Computed values

- CdAlON [Pmc2₁]: r2SCAN density 5.52 g/cm³, energy above competing phases 173 meV/atom, cohesive energy 4.55 eV/atom